DFT results

(101̄0) rhombohedral Bi₂AsTe surface (R3̄m, #166), 3.9 Å thin film | HSE06 (remark: doubtful) | density of electronic states g(E) within roughly 0.2 eV on either side of the Fermi level 0.372 states/eV per atom
GaPtMg₂Sr, thin (100)-oriented layer, thickness ≈ 9 Å | HISS | density of electronic states g(E) within roughly 0.2 eV on either side of the Fermi level 0.437 states/eV per atom
(101) tetragonal Zn₃TiZr₂ surface (P4/mmm, #123), 6.1 Å thin film | r2SCAN | density of electronic states g(E) within roughly 0.2 eV on either side of the Fermi level 1.245 states/eV per atom
(112̄0) trigonal NiFe₂Mn surface (P3m1, #156), 6.1 Å thin film | r2SCAN+rVV10 | density of electronic states g(E) within roughly 0.2 eV on either side of the Fermi level 0.740 states/eV per atom | electron spin polarization in an energy window around E_F -60.26 % | largest atomic spin magnetic moment 4.200 μB